DFT results

## Na3SeO4F (space group I4/mcm)
SevenNet-0 (machine-learned potential) results
GH: 14.40 GPa
E_VRH: 37.40 GPa
elastic stiffness coefficient c11: 50.34 GPa
elastic stiffness coefficient c12: 16.60 GPa
elastic stiffness coefficient c13: 23.26 GPa
elastic stiffness coefficient c33: 52.14 GPa

## Na2NiH4 (space group I4/mmm)
PET-OMat-S (machine-learned potential) results
GH: 29.12 GPa
E_VRH: 70.20 GPa
elastic stiffness coefficient c11: 96.29 GPa
elastic stiffness coefficient c12: 19.94 GPa
elastic stiffness coefficient c13: 22.24 GPa
elastic stiffness coefficient c33: 50.51 GPa

## Sc2Ti3N4 (space group P-3m1)
SevenNet-0 (machine-learned potential) results
GH: 83.42 GPa
E_VRH: 210.7 GPa
elastic stiffness coefficient c11: 300.5 GPa
elastic stiffness coefficient c12: 106.9 GPa
elastic stiffness coefficient c13: 73.26 GPa
elastic stiffness coefficient c33: 240.3 GPa

## Ga4AsTe3 (space group Cmmm)
PET-OMAD-S (machine-learned potential) results
GH: 27.13 GPa
E_VRH: 70.69 GPa
Voigt-Reuss-Hill Poisson ratio ν_VRH: 0.303
polycrystalline longitudinal elastic wave velocity vl: 3.786 km s⁻¹
aggregate shear-wave velocity VS: 2.015 km s⁻¹
Debye temperature ΘD from the average sound velocity: 236.1 K